Simulation summary

* MnCo4Te6 in R-3, -2% biaxial strain in the (0001) plane: r2SCAN meta-GGA (remark: not the ground state; doubtful) E(ε) − E(0) 4.076 meV atom⁻¹, ⟨σ∥⟩ (tension positive) -1.883 GPa